First-principles data

* MnAsO4 (Cmmm): r2SCAN+U net magnetic moment μ 0.0 μ_B/atom
* BaLaIr (P-3m1): r2SCAN+rVV10 free-carrier plasma frequency 2.96 eV, root-mean-square Fermi velocity 4.48 ×10⁵ m/s, ρλ 26.0 ×10⁻¹⁶ Ω m², minimum unscreened plasma frequency 2.52 eV, largest principal plasma frequency 3.16 eV, resistivity × MFP along the best axis 23.3 ×10⁻¹⁶ Ω m²
* monoclinic HfCrLi2S4 (P2/m): r²SCAN free-carrier plasma frequency 1.36 eV, root-mean-square Fermi velocity 2.11 ×10⁵ m/s, ρλ 68.2 ×10⁻¹⁶ Ω m², minimum unscreened plasma frequency 0.86 eV, largest principal plasma frequency 1.85 eV, resistivity × MFP along the best axis 49.2 ×10⁻¹⁶ Ω m²
* orthorhombic Zn2RhCa3 (Pnma): r²SCAN principal component of the electric field gradient at the rhodium site 3.63 ×10²¹ V/m², rhodium electric field gradient (EFG) asymmetry parameter 0.73
* orthorhombic AlBaSi2 (Pnma): r²SCAN mean Ba Bader volume 27.4 Å3, mean Al Bader volume 9.3 Å3, mean Si Bader volume 29.5 Å3
* orthorhombic WCa3O5Cl2 (Pnma): r²SCAN minimum W–O interatomic distance 1.74 Å, minimum Ca–O interatomic distance 2.29 Å, minimum Ca–Cl interatomic distance 2.71 Å
* orthorhombic C2H8N2O3 (Pna21): r2SCAN+SOC spin-splitting energy ΔE (VB) 0.00 meV, conduction band spin-splitting energy 0.00 meV
* orthorhombic K8Sb2Te (Immm): r2SCAN+rVV10 mh* (∥ a) 1.5 mₑ, effective mass of holes in the c direction 7.0 mₑ, effective mass of holes in the b direction 7.5 mₑ
* rhombohedral AmY6O12 (R-3): r²SCAN energy above the convex hull 0.0 meV atom⁻¹, cohesion energy 6.78 eV atom⁻¹, density ρ 6.06 g/cm³, ΔHf (incl. SOC) -3.609 eV atom⁻¹
* triclinic lutetium digermanate (P-1): r²SCAN mean Lu Bader volume 11.9 Å3, mean Ge Bader volume 7.6 Å3, mean O Bader volume 13.6 Å3
* tetragonal Zn3Au4MgCa2 (P-4m2): r²SCAN bare conduction-electron plasma energy Ep 5.39 eV, minimum unscreened plasma energy over polarizations 4.77 eV, lowest volume plasmon energy Ep 8.26 eV, Q_LSP (−ε′/ε″) at 633 nm 1.7, absorptance averaged over the solar spectrum in the opaque limit 21 %, light transmittance τv of a 10 nm layer 36 %
* tetragonal ThAc4P5 (I4/m): r2SCAN+rVV10 width of the photon-energy range with hyperbolic dispersion 0.00 eV, absorptive part ε2 of the interband dielectric function averaged from 800 to 2500 nm 1.1
* HfTi2NiPd3As4 (Pm): r²SCAN worst-axis ρ0λ 231 ×10⁻¹⁶ Ω m²
* BaLu2CuO5 (Pnma): r2SCAN+U largest local spin moment inside an integration sphere 0.65 μ_B, stabilization energy of the best altermagnetic state over the best competing magnetic state -4.1 meV per magnetic atom
* cubic CdPtGd4 (F-43m): r²SCAN mean Gd Bader volume 24.5 Å3, mean Pt Bader volume 34.0 Å3, mean Cd Bader volume 33.0 Å3
* tetragonal Zn2RhSc (I4/mmm): r²SCAN minimum Sc–Rh interatomic distance 2.74 Å, shortest Zn–Zn distance 2.74 Å
* Cs2SiBr6 (Fm-3m): HSE06 calculated bandgap energy 2.7 eV
* orthorhombic NpRbCs2O5 (Immm): r²SCAN E_f -2.4 eV atom⁻¹
* triclinic HfNa6F12 (P-1): HSE06 magnitude of the largest F magnetic moment within atomic spheres 0.48 μ_B
* rhombohedral Os3ZrBa4O12 (R-3m): r²SCAN minimum Os–O interatomic distance 1.98 Å, minimum Zr–O interatomic distance 2.08 Å, minimum Ba–O interatomic distance 2.81 Å
* triclinic AuSe4S2Br2 (P-1): HSE06 calculated smallest direct gap 1.11 eV
* orthorhombic Al3CuRh4 (Pmmm): r²SCAN free-carrier plasma frequency 4.24 eV, root-mean-square Fermi velocity 4.55 ×10⁵ m/s, ρλ 13.6 ×10⁻¹⁶ Ω m², minimum unscreened plasma frequency 4.06 eV, largest principal plasma frequency 4.46 eV, resistivity × MFP along the best axis 11.7 ×10⁻¹⁶ Ω m²
* cubic PuScK2O6 (Fm-3m): r²SCAN E_f -2.7 eV atom⁻¹
* Mg6Zn2In (Immm): r²SCAN absorptive part of the interband relative permittivity at 0.5 eV 140, absorptive part of the interband relative permittivity at 0.75 eV 95, absorptive part of the interband relative permittivity at 1 eV 68, absorptive part of the interband relative permittivity at 1.25 eV 49, absorptive part of the interband relative permittivity at 1.5 eV 39, absorptive part of the interband relative permittivity at 2 eV 17